First-principles data

Compound  System  Theory  Remark  Result
gaseous GaH(NH2)⁺  singlet, cation of: amidohydridogallium  ωB97X-D3(BJ)  -  Hirshfeld partial charge on gallium 0.94 e; Hirshfeld charge q of the H atom bonded only to the central Ga 0.02 e; net Hirshfeld charge on the amido (NH2) group 0.04 e
Si  Ru_Si  r2SCAN with HSE06 band edges  a further charge may be stable  stable dopant charge state q (the only one) 0.00 e